DFT results

indium tin bismuth antimonide (In₄Sn₄BiSb₃) in #215 was studied in r2SCAN+rVV10+SOC (remark: doubtful: the cell and its end members may not have kept one structure), where its energy of mixing ΔE_mix (reference states: InSnBi and InSnSb, both in space group F-43m) equals -2.016 meV per atom.